First-principles data

Calculations on K2ZnH2Te (space group Pmmn) with an optimally tuned hybrid (PBE-based) yield a SR exact-exchange weight from optimal tuning of 39.8 % and a spread Ω of the Wannier function used in the optimal tuning of 2.85 Å².

Calculations on Ba2PbSi2O6(SO4) (space group #62) with an optimally tuned hybrid (PBE-based) yield a SR exact-exchange weight from optimal tuning of 31.7 % and a spread Ω of the Wannier function used in the optimal tuning of 1.26 Å².

With an optimally tuned hybrid (PBE-based), we obtain for HgZn4Te5 (space group #160) a SR exact-exchange weight from optimal tuning of 29.5 % and a spread Ω of the Wannier function used in the optimal tuning of 4.88 Å².

With an optimally tuned hybrid (PBE-based), we obtain for TlIn5GaO9F3 (space group #1) a SR exact-exchange weight from optimal tuning of 21.2 % and a spread Ω of the Wannier function used in the optimal tuning of 1.27 Å².

Calculations on alpha-GeSe (space group #62) with an optimally tuned hybrid (PBE-based) yield a SR exact-exchange weight from optimal tuning of 25.1 % and a spread Ω of the Wannier function used in the optimal tuning of 4.51 Å².

With an optimally tuned hybrid (PBE-based), we obtain for BaPb3S4 (space group #221) a SR exact-exchange weight from optimal tuning of 25.2 % and a spread Ω of the Wannier function used in the optimal tuning of 2.62 Å².

Calculations on Li4Sr2BiSbI2 (space group #160) with an optimally tuned hybrid (PBE-based) yield a SR exact-exchange weight from optimal tuning of 34.1 % and a spread Ω of the Wannier function used in the optimal tuning of 4.27 Å².

With an optimally tuned hybrid (PBE-based), we obtain for LaSbS3 (space group #14) a SR exact-exchange weight from optimal tuning of 27.0 % and a spread Ω of the Wannier function used in the optimal tuning of 2.49 Å².